Calculated properties

ZnGeC (P3̄m1, #164) by r2SCAN meta-GGA => mass density 5.58 g/cm³, decomposition energy (negative if stable) 356 meV/atom, cohesive energy per atom 3.97 eV per atom, N(E_F) 0.22 per eV per atom
Al₂NbO₅ (P2, #3) by r2SCAN meta-GGA => mass density 4.35 g/cm³, decomposition energy (negative if stable) 43 meV/atom, cohesive energy per atom 6.55 eV per atom
Sr3PdSb3 (C2/m), no spin by r2SCAN meta-GGA => mass density 5.61 g/cm³, cohesive energy per atom 3.47 eV per atom, N(E_F) 0.312 per eV per atom
Tutton salt Tl₂Mn(SO₄)₂·6H₂O by r2SCAN+U+rVV10 => mass density 3.80 g/cm³, decomposition energy (negative if stable) -2 meV/atom; vs experiment: density = 3.685 g/cm³ (Tutton salt (schönite type), single crystal, 293 K)
V2ZnSi3 (P4/mmm) by r2SCAN meta-GGA => mass density 5.14 g/cm³, decomposition energy (negative if stable) 382 meV/atom, cohesive energy per atom 4.17 eV per atom, N(E_F) 0.45 per eV per atom
Co₂NbMoS₆ (P3m1, #156) by r2SCAN+rVV10 => mass density 5.06 g/cm³, decomposition energy (negative if stable) 51 meV/atom, cohesive energy per atom 4.98 eV per atom, N(E_F) 0.16 per eV per atom
Sr₂ZnGeS₅ (Cmce, #64) by r2SCAN meta-GGA => mass density 3.63 g/cm³, decomposition energy (negative if stable) 69 meV/atom, cohesive energy per atom 4.06 eV per atom
Zn3Mo2N4 (R-3m) by r2SCAN meta-GGA => mass density 7.24 g/cm³, decomposition energy (negative if stable) 80 meV/atom, cohesive energy per atom 4.18 eV per atom, N(E_F) 0.08 per eV per atom